With DFT (r2SCAN), we obtain for MnY15Ge16O56 [#8] a calculated band gap of 1.4 eV.